crystal; space group; theory; r2SCAN electron-phonon resistivity at 300 K in the lowest-resistivity direction, including any SOC correction [uOhm cm]
Tc2Cr3C4; R3m, No. 160; r2SCAN meta-GGA; 14.96